At the HSE06 on r2SCAN geometries level, rhombohedral InGaZnO4 (R3m) with Ge substituting for 25% of the Zn (3.1×10²¹ dopants per cm³) (crystal with separate Ga and Zn layers, neutral dopants in a periodic supercell, undoped r2SCAN lattice parameters, Cs site symmetry, without SOC) (remark: not checked against measurements; the host is distorted throughout the cell; the valence band edge is ill-defined) shows a theoretical mean energy of the Ge s level in the gap (above the valence band edge) of 2.08 eV, a theoretical bottom of the Ge s level in the gap (above the valence band edge) of 1.97 eV, a theoretical top of the Ge s level in the gap (above the valence band edge) of 2.20 eV, a filling of the Ge s level in the gap of 100 % and a share on Ge of the Ge s level in the gap of 35 %.